{"formula": "HfC", "sg": "Fm-3m", "case": "Cu migration by the vacancy mechanism, on C's site, paired with a vacancy of C", "xc": "RPBE on r2SCAN geometries", "remark": "not checked against measurements; activation energies built on it missed their lab check", "3D migration barrier [eV]": 3.22, "maximum saddle-point energy of the dopant-moving jumps, with the lowest dopant–vacancy pair as zero [eV]": 1.64}
{"formula": "otherwise H-covered Si(111)", "case": "band of the rock of GeH3 bonded to Si (mixed with the motion of the slab's own bonds; 2 modes per cell) at the reacting site after the step GeH4(g) → GeH3* + H* (at two neighbouring top atoms (bare Si and bare Si)), 1.2 nm² cell", "xc": "rev-vdW-DF2", "remark": "not checked against measurements; the product may have lower forms; less sure, as it couples to atoms that were held", "IR intensity per cell with the field normal to the surface [km/mol]": 0.0}
{"formula": "surface reaction between Al(CH₃)₃F* and MoO₂F* giving Al(CH₃)₂F* and MoO₂(CH₃)F* on molybdenum (110)", "xc": "rev-vdW-DF2", "remark": "this method puts whole depositions too far uphill; a pose with a barely broken bond is lower", "ΔrE for separately adsorbed species [eV]": -0.53}
{"formula": "W (wolfram)", "sg": "Pm3̄n", "case": "Co diffusion by exchange with a vacancy, substituting for W, as a complex with a vacant W site", "xc": "optB86b-vdW on r2SCAN geometries", "remark": "not checked against measurements", "activation energy for migration in the [001] direction [eV]": 2.77, "upper limit on the migration energy for diffusion in all three dimensions [eV]": 2.84, "maximum saddle-point energy of the dopant-moving jumps, with the lowest dopant–vacancy pair as zero [eV]": 2.39, "Eb(solute–vacancy), with Eb > 0 for attraction [eV]": 0.08}
{"formula": "tantalum adatom on the mixed silicon–tantalum termination of CuAl₂-type Ta₂Si(110)", "case": "unreconstructed surface, lowest-energy termination", "xc": "DFT-r2SCAN", "remark": "not checked against measurements; its lowest form is Ta on Si's site plus Si adatom; this ideal face wouldn't be stable in equilibrium", "harmonic TST attempt frequency for the hop across [001] [THz]": 40, "modulus of the imaginary normal-mode frequency at the saddle-point configuration, across [001] [THz]": 1.9}
{"formula": "WClBr₃ → WBr₃ + Cl (gas phase)", "xc": "B2GP-PLYP-D3(BJ)//ωB97X-D3(BJ)", "remark": "not checked against measurements", "0 K bond dissociation energy [eV]": 4.01}
{"formula": "[AlCl₂(H₂O)₄]⁺ in aqueous solution", "case": "singlet with an octahedral ligand arrangement", "xc": "B3LYP-D4/C-PCM with 12 explicit outer waters", "remark": "a structure keeps a stray imaginary mode", "average Al–Cl bond length [Å]": 2.389, "average Al–OH₂ bond length [Å]": 1.898, "total number of HBs donated to the outer solvating waters": 8, "H-bond count with outer waters (solute as acceptor)": 3}
{"formula": "wurtzite AlN with Li on 16.7% of the cation sites and Ta on 16.7% of the cation sites", "case": "stress-free, one quasi-random Al32Li8Ta8N48 cell", "xc": "DFT-HSE06", "remark": "the same calculation in r2SCAN+rVV10 missed its lab check", "ε∞ perpendicular to c": 4.94, "ε∞,∥": 5.32}
{"formula": "gas-phase electron–(SiH₃)₂O collision process yielding the SiH₂(OSiH₃)⁺ fragment ion, a neutral H atom and 2 free electrons", "xc": "CCSD(T)//ωB97X-D3(BJ)", "remark": "not checked against measurements", "reaction threshold energy from thermochemistry at 0 K [eV]": 11.00}
{"formula": "methylated amorphous SiO2 (a model of SiOCH), with 2.8 Si-CH3 and 1.4 OH per nm²", "case": "reaction O-H* + RuCp2 → O-Ru(C5H5)* + CpH (RuCp2 = bis(cyclopentadienyl)ruthenium), 1.45 nm² cell, gas at 10 Pa", "xc": "transition-state theory on rev-vdW-DF2//r2SCAN+rVV10", "remark": "this method missed its lab check on sticking probabilities; a lower path may exist; one patch of a glass that a learned potential made; the slab may have a lower form", "base-10 logarithm of the per-site net rate in s⁻¹ at 150 °C, assuming no competing reactions": -18.5, "base-10 logarithm of the per-site net rate in s⁻¹ at 250 °C, assuming no competing reactions": -14.1, "base-10 logarithm of the per-site net rate in s⁻¹ at 350 °C, assuming no competing reactions": -11.3, "base-10 logarithm of the per-site net rate in s⁻¹ at 450 °C, assuming no competing reactions": -9.6}
{"formula": "gas-phase dissociative electron attachment e⁻ + Ta(NtBu)F3 → TaF3 + NtBu⁻", "xc": "ωB97M-V//ωB97X-D3(BJ)", "remark": "not checked against measurements", "reaction threshold energy from thermochemistry at 0 K [eV]": 5.43}
{"formula": "4H-carborundum", "case": "pair made of a H interstitial and P at the Si position, at a hexagonal (h) Si lattice site, total spin moment 1 μB in the +1 charge state and 0 μB in the 0 charge state, a metastable rather than ground state in the +1 charge state", "xc": "HISS + one-dimensional multiphonon theory with HSE06 coupling", "remark": "one charge is never the lowest (negative U); other routes probably dominate; such values missed their lab check badly, and real capture can be far faster", "direct multiphonon electron capture cross-section at 300 K, charge state +1 [cm²]": 2.8e-22}